Si(111), with one OH on each top Si atom, ordered monolayer of the silanetriol C10H7F17O3Si (O-H* + R-Si(OH)3 → O-Si(OH)2R* + H2O, R = 1H,1H,2H,2H-perfluorodecyl), grafting density 2.61 molecules/nm², 1 per simulation cell by rev-vdW-DF2 (remark: this kind of calculation missed its lab check; such tilts were far too large; the silanes aren't cross-linked) → tilt of the tails from the surface normal 48 degrees